DFT results

crystal & symmetry & system & theory & remark & result \\
\hline
ligand-transfer intermediate in the gas-phase reaction RuF5 + SiH2I2 → RuF4I + SiH2FI & - & quartet, with both the old and the new bonds & ωB97X-D3(BJ) & - & S − S(separated reactants) at 298 K and 1 bar -151.1 J/(mol K); Hirshfeld charge of the first reactant fragment -0.48 e; total spin population on the atoms of the first reactant 2.05 \\
amorphous 5:1:3 indium-gallium-zinc oxide & - & In atom (neighbours O at 2.07, 2.13, 2.14, 2.16 and 2.26 Å; nearest metal Zn at 3.09 Å; 3.61 Å from the defect) at interstitial H (charge +1; as a hydroxyl; nearest metals In at 2.5 Å, In at 2.6 Å, Zn at 2.6 Å, In at 2.7 Å and Zn at 2.7 Å) & r²SCAN & not checked against measurements; a learned potential made the glass; without the cell's charged background, about 0.2 eV higher per unit of positive charge; with the core hole its sign may differ & In 1s binding energy shift in the initial-state approximation, relative to the In mean in the pristine film 0.22 eV; initial-state chemical shift of the In 1s XPS binding energy from the same atom's defect-free value 0.31 eV \\
monoclinic ZrO2 & P21/c & Ta on Zr's site next to interstitial H, charge -1, spin 1/2, about C1 symmetry, nucleus: O with 2 Zr at 2.02 to 2.11 Å, 1 Ta at 2.09 Å and 1 H at 2.15 Å, 2.09 Å from the atom with the most spin & HSE06 & - & ¹⁷O isotropic hyperfine coupling constant 3.38 MHz; anisotropic ¹⁷O hyperfine coupling constant b (A∥ = a + 2b) -3.38 MHz; ¹⁷O quadrupolar coupling constant C_Q -2.00 MHz; η_EFG 0.62; net unpaired spin inside the atomic Voronoi polyhedron 0.036 electrons; l = 1 component of the spin population in the atom's PAW sphere 0.003 electrons \\
Al(CH3CH(CH2)CH3)2Cp on the Al-terminated NiAl(100) slab & - & - & detailed balance with unit sticking on r²SCAN+rVV10//rev-vdW-DF2 & the same calculation in rev-vdW-DF2 missed its lab check on binding energies; a bond is so stretched that an adsorbate may be little more than its pieces; an adsorbate's ring lies on the surface, and has nearly left its metal & log10 k_des(200 °C) in s⁻¹ -12.4; log10 k_des(300 °C) in s⁻¹ -6.6; log10 k_des(400 °C) in s⁻¹ -2.6 \\
wurtzite ZnO & P63mc & Ga on Zn's site next to N on O's site, charge 0, Cs symmetry & r²SCAN & - & nitrogen–gallium bond distance in the defect center 1.848 angstrom; total spin moment m_spin 0 Bohr magnetons \\
(101) surface of α-cristobalite SiO2 with a single-silanol density of 4.9 nm⁻² & - & etch step (*CH2)Si(CH3)3 + HF(g) + H2O(g) → *CH3 + H2O(g) + SiF(CH3)3(g) (HF breaking the last Si-C back bond, with H2O as the proton's relay), 1.63 nm² slab model & RPBE//r²SCAN+rVV10 & r2SCAN+rVV10 missed its lab check on barriers & activation energy from the adsorbed state 1.75 eV; energy of the transition state with respect to the infinitely separated reactants 0.91 eV; E_a,rev (from adsorbed products) 2.61 eV; maximum energy increase from any state to any later state along the reaction path, counting desorption 1.75 eV \\
β-silicon nitride & - & Si–Mg complex (SiN–MgSi), charge 0, spin 1/2, on the N site with 3 Si at a mean 1.73 Å, about Cs symmetry, nucleus: Si with 3 N at 1.87 to 1.99 Å, part of the defect, 4.6 Å from the atom with the most spin & HSE06 & the isotropic part lacks core polarization & isotropic HFCC of ²⁹Si -0.26 MHz; anisotropic part b of the silicon-29 hyperfine interaction (where A∥ = a + 2b) 0.16 MHz \\
4H-SiC & P63mc & Be on Si's site next to vanadium (V, which isn't a vacancy) on Si's site, 4H polytype, charge 0, spin 1/2, on the hexagonal site of Si and the quasi-cubic site of Si, about C1 symmetry, nucleus: C with 4 Si at 1.89 to 1.90 Å, 2.97 Å from the atom with the most spin & PBEsol on HSE06 geometries & - & ¹³C isotropic hyperfine parameter a_iso 8.05 MHz; dipolar part of the ¹³C hyperfine interaction, (A∥ − A_iso)/2 7.41 MHz; net unpaired spin inside the atomic Voronoi polyhedron 0.067 electrons \\